With DFT-r2SCAN, we obtain for MgTiCuZn (F-43m) a theoretical density of 5.545 g cm⁻³, a ⟨dNN⟩ of 2.694 Å, a lattice parameter a of 6.222 Å and an average of the 8 shortest interatomic distances from the Ti site of 2.694 Å.
Calculations on NiCaGeSi2 (I4mm) with HISS yield a lowest zone-centre optic mode frequency (negative when imaginary) of 100.8 cm-1.
Calculations on Al4GaInN3P3 (Cm) (+3% uniaxial strain along [100], other dimensions held) with r2SCAN+D4 yield a theoretical bandgap energy of 0.38 eV.
Calculations on CoRuTa (P6_3/mmc) (at 3 GPa) with DFT-HSE06 yield a lowest zone-centre optic mode frequency (negative when imaginary) of 98.88 cm-1.
With DFT-r2SCAN, we obtain for Pb3SrTe4 (Cmmm) a theoretical density of 7.083 g cm⁻³, a ⟨dNN⟩ of 3.282 Å, a lattice parameter a of 9.322 Å, a b-axis length of 13.18 Å, a cell length c of 4.655 Å and an average of the 6 shortest interatomic distances from the Te site of 3.294 Å.
With DFT-HSE06, we obtain for TlAsTe2 (R3m) an enthalpy of formation of -0.11 eV/atom.
With r2SCAN+SOC, we obtain for Ag2PtPd3S6 (P-3m1) (at 16 GPa) a mean atomic volume of 15.9 Å³/atom.
With SevenNet-l3i5 (machine-learned potential), we obtain for CsHF2 (R-3m) an elastic constant C11 of 33.69 GPa, an elastic constant C12 of 26.96 GPa, an elastic constant C13 of 24.60 GPa, an elastic constant C33 of 32.23 GPa and an elastic constant C44 of -1.87 GPa.
Calculations on Ni2Ru2GeSi (P4mm) with LAK (remark: doubtful: it includes the strain energy of another functional's geometry) yield an enthalpy of formation of -0.30 eV/atom.
Calculations on ZnRbK3As2 (R3m) with SevenNet-0 (machine-learned potential) yield an enthalpy of formation of -0.45 eV/atom.
With DFT-r2SCAN, we obtain for BaSrSn (F-43m) a mean atomic volume of 46.5 Å³/atom.
With DFT-PBEsol, we obtain for PbCdCu2S2Se2 (C2) a lowest zone-centre optic mode frequency (negative when imaginary) of 52.25 cm-1.
Calculations on zinc-blende Si0.5Ge0.5 (+3.6% biaxial strain in the (111) plane) with mBJ yield a theoretical bandgap energy of 0.62 eV. Experimentally, Si0.5Ge0.5 (alloy, amorphous) has an optical gap of 1.43 eV (film, hydrogenated a-Si,Ge:H, about 50 at.% Ge, magnetron sputtered, Tauc plot).
With DFT-PBEsol, we obtain for SnGe5Si2 (Amm2) an enthalpy of formation of 0.06 eV/atom.
With DFT-HSE06, we obtain for Na6K3As2P (Immm) (-1.5% biaxial strain in the (010) plane) a mean atomic volume of 24.0 Å³/atom.
With B3LYP, we obtain for Ca4AsSeSCl (I-4m2) (+1% uniaxial strain along [100]) a theoretical bandgap energy of 2.66 eV.
With DFT-r2SCAN, we obtain for Al2GaSc3N6 (P-3m1) a lattice parameter a of 3.062 Å, a cell length c of 14.79 Å, a theoretical density of 4.740 g cm⁻³ and a ⟨dNN⟩ of 2.131 Å.
Calculations on Cu3SrBa2O6 (C2/m) (+2.4% biaxial strain in the (100) plane, other dimensions held) with DFT-r2SCAN yield a ⟨dNN⟩ of 2.184 Å, a d_min(O–first shell) of 2.008 Å and a maximum first-shell O–neighbour separation r_max of 2.019 Å.
Calculations on CdHgSeTe (R3m) with Stillinger-Weber (force field) (remark: without LO-TO splitting) yield a top zone-centre optical mode of 239 cm-1.
Calculations on SnAlCuS4 (I-4) with LAK yield a mean atomic volume of 22.6 Å³/atom.
Calculations on Sn2GaPtBa (Imm2) with MACE-MPA-0 (machine-learned potential) yield an enthalpy of formation of -0.67 eV/atom.
With optPBE-vdW, we obtain for LiTiRuAs (F-43m) an elastic constant C44 of 88.94 GPa, a Voigt-Reuss-Hill Poisson ratio ν_VRH of 0.318, a longitudinal wave speed cL in a polycrystal of 5.712 km s⁻¹, a transverse sound velocity vt of the polycrystalline aggregate of 2.952 km s⁻¹ and a θD^el of 409.2 K.
Calculations on AlTaMoC (P-6m2) with DFT-PBEsol yield an enthalpy of formation of -0.39 eV/atom.
Calculations on HgP2 (P6_3/mmc) (at 4 GPa) with HSE06+D3(BJ) yield a mean atomic volume of 18.7 Å³/atom.
With DFT-HSE06, we obtain for Au2ZrSr (P4/mmm) an incompressibility of 77 GPa.
With PET-OMAD-S (machine-learned potential), we obtain for ordered CaS0.8Se0.2 (I4/mmm) an elastic constant C44 of 31.00 GPa, a Voigt-Reuss-Hill Poisson ratio ν_VRH of 0.229, a longitudinal wave speed cL in a polycrystal of 6.108 km s⁻¹, a transverse sound velocity vt of the polycrystalline aggregate of 3.621 km s⁻¹ and a θD^el of 420.4 K.
Calculations on Hf4C3N (Cmmm) with DFT-r2SCAN yield an electrical resistivity at 300 K of 12.1 μΩ·cm.
Calculations on SnCo2MnSc2 (P-3m1) with DFT-PBEsol yield a net magnetic moment μ of 0.63 Bohr magnetons per atom.
With MS-B86bl, we obtain for Ru5Ta (Cmmm) a theoretical bandgap energy of 0.00 eV.
With MACE-MPA-0 (machine-learned potential), we obtain for Cd2Ba2P2O (I4/mmm) an elastic constant C44 of 16.21 GPa, a Voigt-Reuss-Hill Poisson ratio ν_VRH of 0.333, a longitudinal wave speed cL in a polycrystal of 4.038 km s⁻¹, a transverse sound velocity vt of the polycrystalline aggregate of 2.020 km s⁻¹ and a θD^el of 230.6 K.
With DFT-PBEsol, we obtain for Nb3Ta4Mo (P4/mmm) an enthalpy of formation of -0.05 eV/atom.
With DFT-r2SCAN, we obtain for calcium hafnate (C2/m) a lowest zone-centre optic mode frequency (negative when imaginary) of 114.4 cm-1, an average ε∞ of 3.640 and a n∞ (orientational average) of 1.908.